[r²SCAN on r²SCAN+rVV10 geometries] clean NiSi(010) surface (indexed in Pnma with b as the shortest axis), Cl atom (bonded to Si of the surface) of reacted SiHCl3 (split into Cl2HSi (on Ni and Si) and Cl (on Si)), adsorbed at an areal density of 0.89/nm² (remark: the thin slab distorts; the surface is metastable, as it has a lower form; other products may be lower): net Bader charge of the chlorine atom in the ground state = -0.76 e, Cl Bader charge (core-hole state, incl. hole charge) = -0.09 e, ΔN_Bader of the adsorbate (core-hole state minus ground state, overestimates charge transfer) = 0.44
[r2SCAN] Pd (Fm3̄m, #225), interstitial Cl (Clᵢ) diffusion, highest-energy TS for 3D migration, Cl neighbors: 7 Pd (remark: run without spin, though r2SCAN would give the crystal moments): Cl Bader charge = -0.29 e, V_Bader(Cl) = 12.5 Å^3
[r2SCAN] α-Al₂O₃, nearest-neighbor C_O–Cl_O pair, charge +1, atom: Cl with 1 C at 1.99 Å, 3 Al at 2.16 to 2.27 Å and 1 O at 2.58 Å, part of the defect: net Bader charge on Cl in the ground state = -0.73 e
[r²SCAN on r²SCAN+rVV10 geometries] amorphous SiO₂ surface at a coverage of 4.1 OH per nm², Cl atom (in Cl2MoO; bonded to Mo; accepting an H bond from O; one of 2 alike) of the adsorbed product of the step O-H* + O-MoOCl3* → (O)2MoOCl2* + HCl (earlier: MoOCl4 binds at O-H and loses Cl as HCl), adsorbed at an areal density of 0.69/nm² (remark: one small patch, and a learned potential made the glass; the surface is metastable, as it has a lower form; the product may have lower forms): net Bader charge of the chlorine atom in the ground state = -0.54 e, Cl Bader charge (core-hole state, incl. hole charge) = 0.08 e, ΔN_Bader of the adsorbate (core-hole state minus ground state, overestimates charge transfer) = 0.24, spread of initial-state Cl 2p3/2 binding-energy shifts over like sites (maximum minus minimum) = 0.17 eV